optB88-vdW//PBE0-D3(BJ) run on gas-phase reaction Al(EtCp)(CH3)2 → Al(cyclo[C(CH2CH2)CHCHCHCH])(CH3) + CH4 (remark: the same calculation in ωB97M-V missed its lab check on main-group barriers) finished: activation enthalpy at 298 K (one step) = 184.5 kJ/mol
ωB97M-V//ωB97X-D3(BJ) run on gas-phase dissociative electron attachment e⁻ + AlHMe → AlMe + H⁻ (remark: not checked against measurements) finished: minimum energy thermochemically required for the reaction at 0 K = 1.07 eV